InGaZnO$_4$:Ca (R3m, 11.1% substitution on the Zn site, [Ca] = 1.4×10²¹ cm⁻³) (non-SOC calculation, crystal with distinct Ga and Zn layers, ordered array of charge-neutral dopants, undoped lattice constants from r2SCAN) was studied in HSE06 on r²SCAN geometries (remark: this method missed its lab check), where its calculated change in the band gap on doping (between the host-like band edges) equals 0.151 eV.